Calculated properties

We ran DFT (LDA) on the CuMnAl₂(110) surface [P4/mmm] (5.9 Å thick film) and found that its average DOS within approximately ±0.2 eV of the Fermi level is 0.530 states/eV per atom, its near-EF spin polarization is -45.71 % and its largest local magnetic moment (spin contribution) is 3.262 μ_B.

When the (010) surface of NiSb2 [Pnnm] (15.9 Å film) is calculated with DFT-PBE, the average DOS within approximately ±0.2 eV of the Fermi level is 0.504 states/eV per atom.

We ran RPBE on orthorhombic PdSi and found that its average DOS within approximately ±0.2 eV of the Fermi level is 0.273 states/eV per atom.

When the cubic ZrN(001) surface (6.8 Å thick film) is calculated with DFT-PBEsol, the average DOS within approximately ±0.2 eV of the Fermi level is 0.324 states/eV per atom.

We ran DFT-PBEsol on the Al₆ZrHf(100) surface [I4mm] (8.0 Å thick film) and found that its average DOS within approximately ±0.2 eV of the Fermi level is 0.503 states/eV per atom.

When the TaTiSi₄(110) surface [F222] (6.2 Å thick film) is calculated with DFT-PBEsol, the average DOS within approximately ±0.2 eV of the Fermi level is 0.680 states/eV per atom.

When the MoZrHf₂C₄(010) surface [C2/m] (4.9 Å thick film) is calculated with DFT-PBE, the average DOS within approximately ±0.2 eV of the Fermi level is 0.472 states/eV per atom.

We ran DFT (LDA) on the (101) surface of PdPb2 [I4/mcm] (9.1 Å film) and found that its average DOS within approximately ±0.2 eV of the Fermi level is 0.594 states/eV per atom.